First-principles data

SrIrGa3Al (Pmma) / DFT-r2SCAN / states at the Fermi level per eV per atom of its element (Sr 4d) 0.20 / states at the Fermi level per eV per atom of its element (Ir 5d) 0.23 / states at the Fermi level per eV per atom of its element (Ga 4s) 0.019 / states at the Fermi level per eV per atom of its element (Ga 4p) 0.24 / states at the Fermi level per eV per atom of its element (Al 3p) 0.12
La3Ir2Zn9 (Immm) / DFT-r2SCAN / states at the Fermi level per eV per atom of its element (La 5d) 1.12 / states at the Fermi level per eV per atom of its element (La 4f) 0.12 / states at the Fermi level per eV per atom of its element (Ir 5d) 0.54 / states at the Fermi level per eV per atom of its element (Zn 3d) 0.012